In(101) (I4/mmm)/SrBi₂O₄(100) (C2/m) junction by r²SCAN+rVV10 => shortest interatomic distance across the interface 2.31 angstrom, dipole potential step across the interface 0.954 eV
TmTl(111) (Pm3̄m)/MgBr₂(0001) (P3̄m1) junction by r²SCAN+rVV10 => shortest interatomic distance across the interface 3.06 angstrom, dipole potential step across the interface 0.603 eV
MnPd(001) (P4/mmm)/PbS(100) (Fm3̄m) junction by r²SCAN+rVV10 => shortest interatomic distance across the interface 2.52 angstrom, dipole potential step across the interface 0.584 eV
Pd₃Sn(100) (Pm3̄m)/PdP₂O₆(010) (Pmna) junction, fit 2 by r²SCAN+rVV10 => shortest interatomic distance across the interface 2.30 angstrom
TiSi₂(010) (Cmcm)/SrCaSn(100) (Pnma) junction by r²SCAN+rVV10 => shortest interatomic distance across the interface 2.71 angstrom, dipole potential step across the interface 2.04 eV
Ti(101̄0) (P6₃/mmc)/SnSe(010) (Cmcm) junction by r²SCAN+rVV10 => shortest interatomic distance across the interface 2.58 angstrom, dipole potential step across the interface 0.119 eV
ZrSi(001) (Cmcm)/Sc₂S₃(001) (Fddd) junction by r²SCAN+rVV10 => shortest interatomic distance across the interface 2.52 angstrom, dipole potential step across the interface -0.647 eV
PdCoO₂(0001) (R3̄m)/CaWO₄(112) (I4₁/a) junction, fit 3 by r²SCAN+rVV10 => shortest interatomic distance across the interface 1.90 angstrom, dipole potential step across the interface 0.433 eV
Pm-3m TmIn3(100) on Fd-3m C(100) by r²SCAN+rVV10 => shortest interatomic distance across the interface 2.18 angstrom
NbSe₂(0001) (P6₃/mmc)/Bi₂Se₃(0001) (R3̄m) junction by r²SCAN+rVV10 => shortest interatomic distance across the interface 3.47 angstrom, dipole potential step across the interface 0.138 eV
YSi₂(001) (I4₁/amd)/TmOI(001) (P4/nmm) junction by r²SCAN+rVV10 => shortest interatomic distance across the interface 3.91 angstrom, dipole potential step across the interface 0.464 eV
TaSb₂(201̄) (C2/m)/GeAsSe(001) (Pnna) junction by r²SCAN+rVV10 => shortest interatomic distance across the interface 3.51 angstrom, dipole potential step across the interface 0.104 eV